Simulation summary

CaBiS2Br [C2/m], (010) surface, 6.0 Å film by r²SCAN → specific surface energy 0.67 J m⁻²
Cu₂O₈Pd₃ [Imm2, no. 44] by GGA-PBEsol (remark: doubtful: the cells may differ in a second way, such as a distortion that only some of them made, so their differences needn't come from the stated change) → compression modulus 114 GPa
ordered InSe₀.₇₅S₀.₂₅ [Imm2, no. 44], In_Se× center (site 1 of 3), 32-atom supercell, referenced to the pure elements by r2SCAN+D3(BJ) → energy of formation 2.92 eV
GePb₂SeTe₂ [C2/c, no. 15] by LDA (remark: doubtful) → hole effective mass (harmonic mean over directions) 0.079 m0
CoGa₃(100) surface [P4₂/mnm, no. 136], 12.4 Å thick film by GGA-PBEsol → specific surface energy 1.77 J m⁻²
ThSi2-type YSi2 [I41/amd], Ce substituting for Y, 1 in 10 by GGA-PBEsol → substitution energy E_sub -0.27 eV
PtSb₂Zr₆ [P31m, no. 157], In_Sb center, 1/12 substitution by r²SCAN → lattice constant a 7.863 Å, cell parameter along the c axis 3.702 Å, ⟨dNN⟩ (dopant site, 9-fold coordination) 3.036 Å, change in average atomic volume 0.094 %
Cd₅HgSe₃Te₃ [P3m1, no. 156], V_Te× center (site 2 of 3), 36-atom supercell, referenced to the pure elements by GGA-PBEsol (remark: doubtful: two programs disagree under PBEsol) → energy of formation 2.07 eV